PBEsol+D3(BJ) predicts that Cd replacing Ag in AgIBr₂ in C2/m, monoclinic (1 out of 8) has a substitution energy of -1.02 eV.

PET-OMat-S (machine-learned potential) gives Nb₁₂TaSb₃ in Pmmm, orthorhombic an energy of formation of -0.19 eV per atom.

PBEsol+SOC gives Sn replacing Mo in tetragonal MoBaO₄ (1 out of 8) a net spin moment of the cell of 2.005 μB, a largest spin moment on one atom of 0.332 μB and a largest orbital moment on one atom, in size of 0.001 μB.

r2SCAN meta-GGA gives PbIn₉Zr₄Mg₂ in Cm, monoclinic (middle dopant pair) a density of states within about 0.4 eV of the Fermi level of 0.461 states/eV per atom and an interaction energy of the pair (negative for attraction) of -0.076 eV.

HSE06 hybrid DFT gives Al₄Rh₃(0001) surface in R-3m, rhombohedral (13.4 Å thick film) a density of states within about 0.2 eV of the Fermi level of 0.396 states/eV per atom.

DFT (PBEsol) predicts that a neutral missing Ir atom in IrYAsO in P4/nmm, tetragonal (32-site supercell, all Δμ = 0 relative to the elemental phases) has a defect formation energy of 0.30 eV.

BEEF-vdW predicts that InZnSc(11-20) surface in P6₃mc, hexagonal (6.7 Å thick film) (remark: doubtful: it includes the strain energy of another functional's geometry) has a surface energy of 1.13 J/m².

PET-OMat-S (machine-learned potential) predicts that SnNiPd in P2₁/m, monoclinic has a volume of 16.0 Å³ per atom.

HSE06 hybrid DFT predicts that Zr substituting for Mo in α-MoB2 in P6/mmm (25% Zr) has a density of states within about 0.4 eV of the Fermi level of 0.312 states/eV per atom.

DFT (PBEsol) predicts that MgAlGaHfO6 in R3 (remark: doubtful) has a hole mass (harmonic mean over directions) of 2.681 m_e.

DFT (PBEsol) gives Se substituting for Si in Zn2SiO4 in I-42d (1 in 6) a substitution energy of 8.18 eV.

HSEsol predicts that the (110) surface of Zr2TiAl in Fm-3m (7.2 Å film) has a work function of 4.08 eV.